crystal  symmetry  theory  remark  magnetic moment [Bohr magnetons per atom]
AuHfIn  F-43m, #216  r2SCAN  -  0.00
P4SiSr4  P-43n, #218  LAK  -  0.00
Ge2N5TiZr  Cmcm, #63  r2SCAN  the magnetic order is undecided  0.08
OsPdS3  P63/mmc, #194  r²SCAN+rVV10  -  0.00
Fe3AlO6  R3  r2SCAN  -  0.50
Fe2S5SbSc  P-1, #2  r²SCAN+rVV10  -  0.01
Au4MoO4  P2/c, #13  r2SCAN  -  0.00
AlO6SiTa  I41md, #109  HSE06  -  0.00
Ag2MoPtTe6  P-3, #147  r²SCAN+rVV10  -  0.00
GaO5Sc2Ti  P2/c, #13  r²SCAN+U  -  0.00
NbO  P4/m  r2SCAN  the magnetic order is undecided  0.07
CrO4Ru  P2/c, #13  r²SCAN+U  -  0.00
GeO2Si2  P42/mnm, #136  r2SCAN  -  0.00
STeTh2  P63/mmc, #194  r²SCAN+rVV10  -  0.00
ZrMoO5  P4/n  r²SCAN+rVV10  -  0.00
NSc3Zr  P2/m, #10  r2SCAN  the magnetic order is undecided  0.20
corundum-type Ti2O3  R-3c  HSE06  -  0.00
NbP5Ti3  Pmmn, #59  r²SCAN+rVV10  the magnetic order is undecided  0.13
As2BiMn4  P63/mmc, #194  r2SCAN  -  0.00
CdGeN2 (cadmium germanium nitride)  Pna21, #33  r2SCAN  -  0.00
AlGe2NaP4  I-4, #82  HSE06  -  0.00
InO4Zn2  Fd-3m, #227  r2SCAN  -  0.14
Mg2NNbO5Ti  P-1, #2  r2SCAN  -  0.00
CrO5SiV  C2/c, #15  r2SCAN  the magnetic order is undecided  0.00
MgMn2Pd3  P4/mmm, #123  r2SCAN  -  0.00
BaMnCoGa2P  P4/nmm  r2SCAN  -  0.00
O6OsScTi  P312, #149  r²SCAN+U  -  0.00
BeO3Zn2  Cc, #9  r2SCAN  -  0.00
F6SrTe  Fdd2, #43  r2SCAN  -  0.00
GeSc2  P4/nmm, #129  r2SCAN  the magnetic order is undecided  0.03
O4ThTi  I41/a, #88  r2SCAN  -  0.00
MgCuZn3  P-3m1  r2SCAN  -  0.00